Simulation summary

When cubic Nb3 O8 W1 in Pm-3m (uniaxial ε_[111] = +2.4%, ε_⊥ = 0) is calculated with HSE06, the lowest optical phonon at the zone centre (negative if imaginary) is -457.8 cm⁻¹.